DFT results

## In3Se2S2 (space group Imma)
rSCAN results
density of electronic states g(E) within roughly 0.4 eV on either side of the Fermi level: 0.302 states/eV per atom

## triclinic HgSn3Pb2Te6 (space group P-1, triclinic)
MS-PBEl results
density of electronic states g(E) within roughly 0.4 eV on either side of the Fermi level: 0.326 states/eV per atom

## orthorhombic PtSi (space group Pnma)
HSE12s results
density of electronic states g(E) within roughly 0.4 eV on either side of the Fermi level: 0.194 states/eV per atom

## orthorhombic Al4FeLa (space group Pmma, orthorhombic), substitutional zinc on the aluminum site (next to 6 Al, 2 Fe and 4 La), sublattice concentration 1/16
HISS results
density of electronic states g(E) within roughly 0.4 eV on either side of the Fermi level: 0.353 states/eV per atom